## Ba4Cl5F3 (P-43m, no. 215)
GGA-PBEsol results
formation enthalpy: -3.0 eV atom⁻¹

## CN2TaW2 (P-6m2, no. 187)
r²SCAN results
ρ(300 K): 17 μΩ·cm

## Pt2Cu3 (P-3m1)
LDA results
mean atomic volume: 14 Å3/atom

## C15 Rh2Sr
GGA-PBE results
DOS within ~0.2 eV of E_F: 1.184 states/eV per atom

## Mo2PtW (P4/mmm, no. 123)
r²SCAN results
second-order elastic constant C13: 248.0 GPa
second-order elastic constant C33: 372.0 GPa
second-order elastic constant C44: 187.8 GPa
Drude plasma energy ħω_p averaged over directions: 7.544 eV
in-plane Drude plasma frequency: 7.378 eV
intraband plasma energy for polarisation parallel to the c axis: 7.866 eV

## CGe2Si (P-4m2, no. 115), -3% (001) biaxial strain
GFN1-xTB (tight binding) results
mean atomic volume: 17 Å3/atom

## BeS2Zn (P3m1, no. 156)
GGA-PBEsol results
low-frequency dielectric constant: 8

## cubic Li3Sb, -0.8% (001) biaxial strain
LDA results
hole effective mass (harmonic mean over directions): 0.273 m0
strain energy: 0.346 meV atom⁻¹
half-trace of the in-plane stress tensor (compression negative): -0.410 GPa

## N2SiZn (R3m, no. 160), +1.5% (0001) biaxial strain
PBE+D3(BJ) results
bulk modulus: 163 GPa

## AgCl6Cs2P (Fm-3m, no. 225)
GLLB-SC results
calculated minimum direct band gap: 2.688 eV

## C4HfZr3 (Pm-3m, no. 221)
LDA results
DOS within ~0.4 eV of E_F: 0.156 states/eV per atom

## Ag2Na (Fd-3m, no. 227), +1.5% biaxial (001) strain at constant perpendicular cell length
MACE-MPA-0 (machine-learned potential) results
strain energy: 2.650 meV atom⁻¹
half-trace of the in-plane stress tensor (compression negative): 1.244 GPa

## cubic Mg2Si, uniaxial [110] strain of -0.75%
GGA-PBEsol results
density: 2.027 g cm⁻³
average nearest-neighbour interatomic distance: 2.726 Å
shortest bond length from Mg to its first coordination sphere: 2.726 Å
distance from Mg to its farthest first-shell neighbor: 2.739 Å
average lateral strain: 0.134 %
experiment: unstrained Mg2Si (antifluorite, Fm-3m): density 1.998 g/cm³

## MgO, uniaxial [001] strain of -1.6%
GGA-PBEsol results
lowest zone-center optical phonon frequency (negative if imaginary): 377.2 cm-1

## B2NP (Cm, no. 8), uniaxial [010] strain of -0.75%
r2SCAN+D3(BJ) results
strain energy: 0.898 meV atom⁻¹
tension-positive uniaxial stress: -4.162 GPa

## CRuTi2 (P6_3/mmc, no. 194)
MACE-MPA-0 (machine-learned potential) results
second-order elastic constant C44: 17.25 GPa
Poisson's ratio (Hill): 0.379
polycrystalline P-wave velocity: 6.009 km s⁻¹
aggregate shear-wave velocity V_S: 2.650 km s⁻¹
θ_D from the mean sound velocity: 382.0 K